Simulation summary

crystal; space group; functional; result
ScHf3N2S2; #156; BEEF-vdW; electronic DOS in a window of about ±0.2 eV centered on the Fermi energy 0.379 states/eV per atom
MgLa2ZrO6; #146; SevenNet-l3i5 (machine-learned potential); lowest zone-centre optic mode frequency (negative when imaginary) 93.06 1/cm